First-principles data

We ran r2SCAN on an O atom (bonded to 1 In, 1 Ga and 1 Zn; to 1 In, 1 Ga and 2 Zn without the defect; 3.78 Å from the defect) at interstitial H (charge +1; as a hydroxyl; nearest metals Zn at 2.4 Å, Zn at 2.5 Å, In at 2.7 Å, Ga at 2.7 Å and Zn at 2.8 Å) in a-InGaZnO4 (cooling rate 3 K/ps) (remark: such values missed their lab check; a learned potential made the glass; includes a lasting rearrangement of the glass) and found that its C_Q(¹⁷O) is 3.92 MHz and its η (EFG) is 0.69.